Calculated properties

| compound | space group | functional | volume-specific absorption cross-section σ_abs/V of a small sphere in H₂O (400–700 nm) [μm²/μm³] | volume-specific absorption cross-section σ_abs/V of a small sphere in H₂O (700–1350 nm) [μm²/μm³] |
|---|---|---|---|---|
| Ca-Pd-Au compound CaPd2Au10 | No. 69 | r2SCAN meta-GGA | 22 | 4.9 |
| Sc-Rh-Pd-Ga compound Sc3Rh2PdGa3 | No. 189 | r2SCAN meta-GGA | 16 | 6.2 |
| La-Y-Mg-Ir compound LaY2Mg3Ir3 | No. 38 | r2SCAN meta-GGA | 15 | 4.4 |
| Ti2SiN | P63/mmc | r2SCAN meta-GGA | 14 | 5.8 |
| yttrium tin nitride (Y3SnN) | No. 221 | r2SCAN meta-GGA | 16 | 7.1 |
| La-Mg-In compound LaMg6In6 | No. 71 | r2SCAN meta-GGA | 9.4 | 2.9 |
| W-Ni-Al compound WNi6Al | No. 123 | r2SCAN meta-GGA | 10 | 2.4 |
| Ca2ScAg3 | P4/mmm | r2SCAN meta-GGA | 42 | 7.0 |
| Hf4C2BiP | P-6m2 | r2SCAN meta-GGA | 19 | 4.1 |
| silver indium tin selenide (AgIn3Sn2Se8) | No. 160 | r²SCAN+rVV10 | 6.6 | 3.4 |
| Zr-Ru-Ir-Sn compound ZrRuIrSn | No. 119 | r2SCAN meta-GGA | 7.7 | 4.6 |
| SrCu9Si2 | I41/amd | r2SCAN meta-GGA | 22 | 3.8 |
| barium palladium oxide (Ba4Pd2O) | No. 139 | r2SCAN meta-GGA | 23 | 14 |
| Li-In compound Li2In5 | No. 127 | r2SCAN meta-GGA | 5.9 | 1.4 |
| Sc-Cu-Ag compound Sc3CuAg2 | No. 123 | r2SCAN meta-GGA | 27 | 9.7 |
| Ti2P | I4/mmm | r2SCAN meta-GGA | 18 | 4.6 |
| RuAsO4 | No. 109 | r2SCAN meta-GGA | 13 | 6.1 |
| barium calcium niobium oxide (Ba4CaNb3O12) | No. 229 | r2SCAN meta-GGA | 0.43 | 2.7 |
| Zr-Ta-Ir compound ZrTa4Ir5 | No. 123 | r2SCAN meta-GGA | 8.7 | 8.3 |
| Ti-Mn-Ru compound Ti3Mn2Ru | No. 123 | r2SCAN meta-GGA | 10 | 5.4 |
| strontium gold gallium germanide (Sr2Au3GaGe4) | No. 115 | r2SCAN meta-GGA | 18 | 6.7 |
| Ni-Cu-Al compound Ni4Cu9Al11 | No. 65 | r2SCAN meta-GGA | 11 | 4.4 |
| lanthanum nickel arsenide (LaNiAs) | No. 194 | r2SCAN meta-GGA | 16 | 5.8 |
| V-Mo-Rh compound VMo5Rh6 | No. 71 | r2SCAN meta-GGA | 7.1 | 2.9 |
| calcium nickel phosphide (CaNi4P2) | No. 166 | r2SCAN meta-GGA | 25 | 5.7 |
| Ti2CTe | No. 160 | r2SCAN meta-GGA | 14 | 5.7 |
| dysprosium rhodium boride (DyRh3B) | No. 221 | r2SCAN meta-GGA | 10 | 3.5 |
| Mg-In-Sn compound Mg5In2Sn2 | No. 12 | r2SCAN meta-GGA | 8.6 | 3.2 |
| Sr-Au-Ga compound SrAuGa3 | No. 63 | r2SCAN meta-GGA | 17 | 4.8 |
| Zr-Ir compound Zr3Ir | No. 63 | r2SCAN meta-GGA | 14 | 4.0 |
| La-Ni-Ru compound La4Ni3Ru | No. 25 | r2SCAN meta-GGA | 13 | 4.1 |
| Y-Ir-Ga compound YIr2Ga5 | No. 71 | r2SCAN meta-GGA | 15 | 5.8 |